Computed values

| compound | space group | case | theory | remark | result | experimental value |
|---|---|---|---|---|---|---|
| PtPdLa4N4 | Cmmm | - | SevenNet-l3i5 (machine-learned potential) | - | bulk modulus 113 GPa | - |
| Ti4SiC2Sb | P-6m2 | - | r2SCAN+SOC | - | density of states within about 0.2 eV of the Fermi level 0.493 states/eV per atom | - |
| CaHe2ZrF6(1 1 0) slab | Fm-3m | t_film = 12.1 Å | hybrid DFT (HSE06) | - | mean distance to the nearest neighbour 2.227 Å; distance between the film's outermost nuclei 12.07 Å; shortest distance between two atoms 1.907 Å | - |
| CoLiSO4F | P-1 | neutral fluorine vacancy, 32 atoms/cell | DFT (r2SCAN) | - | mean outward shift of the defect site's first shell of neighbours 0.213 Å; largest shift of a host atom 0.470 Å | - |
| Ag4LaBa3 | P4/mmm | - | r2SCAN+rVV10 | - | density of states within about 0.4 eV of the Fermi level 0.807 states/eV per atom | - |
| GaCu2AgS4 | I-42m | tin substituting for gallium, 1 of 4 replaced | SOGGA11 | - | density of states within about 0.4 eV of the Fermi level 0.615 states/eV per atom | - |
| TaCoBaO5 | C2/c | - | PBEsol+DMFT | - | largest lasting moment of a d shell in the paramagnet 3.691 μB; largest instantaneous moment of a d shell 3.728 μB | - |
| MnWTa2 | P4/mmm | - | DFT-PBEsol | - | lowest optical phonon at the zone centre (negative if imaginary) 104.5 cm⁻¹ | - |
| KTlCl2 | R3m | - | DFT-PBEsol | - | lattice constant a 4.337 Å; lattice constant c 22.85 Å | - |
| AlZnNO | Pmc2_1 | chlorine substituting for oxygen, 1 of 8 replaced | r2SCAN+rVV10 | - | substitution energy 5.35 eV | - |
| InBaTeO6 | P312 | neutral interstitial barium, 27 atoms/cell | DFT (LDA) | - | density of states within about 0.4 eV of the Fermi level 0.602 states/eV per atom | - |
| SnGeO4 | C2/m | (001) surface, 14.8 Å film | r2SCAN+D3(BJ) | - | ionization potential 8.63 eV | - |
| PdCo6 | P-3m1 | - | vdW-DF | - | density of states within about 0.4 eV of the Fermi level 1.035 states/eV per atom; spin polarisation near the Fermi level -65.40 %; largest spin moment on one atom 1.766 μB | - |
| ordered Ta0.5Nb0.5W | F-43m | zirconium substituting for tantalum, 25% Zr-doped | optB88-vdW | - | density of states within about 0.4 eV of the Fermi level 0.812 states/eV per atom | - |
| SnFeLa2O6(11-20) slab | R-3 | t_film = 11.6 Å | HSEsol | not the ground state | ionization potential 5.71 eV | - |
| SnCo2Zr2(1 0 0) slab | P4/mbm | t_film = 7.1 Å | hybrid DFT (HSE06) | doubtful: it includes the strain energy of another functional's geometry | surface energy 1.93 J/m² | - |
| Pt3CoSc2Si4 | P-4m2 | gallium substituting for silicon (site 3 of 3), 1 of 16 replaced | PET-MAD-S 1.6 (machine-learned potential) | - | substitution energy 0.73 eV | - |
| Pt5S4Se3Te3 | P1 | arsenic substituting for sulfur (site 4 of 4), 1 of 8 replaced | DFT (r2SCAN) | doubtful: it includes the strain energy of another functional's geometry | substitution energy 0.28 eV | - |
| CaTaAs2 | R-3m | Ba substituting for Ca, 1 in 7 | DFT-PBEsol | - | substitution energy 0.66 eV | - |
| In5GaP5As | Pmm2 | neutral P vacancy (site 3 of 5), 24-atom cell, from the pure elements | DFT-PBEsol | doubtful | defect formation energy 2.23 eV | - |
| Al2TeSe4 | I4/m | - | MS-B86bl | - | hole mass (harmonic mean over directions) 1.106 m_e | - |
| Sc4RhPd2Ga | R-3m | Cu substituting for Pd, 1 in 8 | DFT-PBEsol | - | substitution energy 1.12 eV | - |
| Ga2CuZr6 | P31m | tin substituting for gallium, 1 of 12 replaced | DFT (LDA) | - | density of states within about 0.4 eV of the Fermi level 1.143 states/eV per atom | - |
| Ti2PdN | R-3m | (11-20) surface, 4.4 Å film | DFT-PBEsol | - | work function 3.72 eV | - |
| K2Sn2S5 | C2/c | Se substituting for S (site 1 of 3), 1 in 20 | DFT-PBEsol | doubtful: it includes the strain energy of another functional's geometry | substitution energy 0.06 eV | - |
| WMoS2Se2 | - | Sb substituting for Se (next to 2 Mo and 1 W) in a sheet, 1 in 12 | vdW-DF2 | doubtful | work function 6.18 eV | - |
| AlIn6P7 | C2 | lead substituting for indium (site 3 of 3), 1 of 12 replaced | DFT-PBEsol | doubtful: it relaxed to a cell whose proportions differ from the given one's by over 8% | net spin moment of the cell 0.906 μB; largest spin moment on one atom 0.105 μB | - |
| In4CdAs4Se(11-20) slab | R3m | t_film = 8.6 Å | DFT-PBEsol | - | surface energy 0.49 J/m² | - |
| Ga2Rh2Sr | P4/nmm | - | MACE-MPA-0 (machine-learned potential) | - | volume 19.6 Å³ per atom | - |
| paraguanajuatite (Bi2Se3) | - | - | r2SCAN+D3(BJ) | - | lattice constant a 4.142 Å; lattice constant c 29.27 Å | a = 4.14, c = 28.59 Å |
| Cs3Rb2I5 | C2/m | (100) surface, 7.6 Å film | HISS | - | electron affinity 1.74 eV | - |
| AuSrAs(11-20) slab | P6_3/mmc | t_film = 6.7 Å | DFT (r2SCAN) | - | calculated band gap 0.00 eV | - |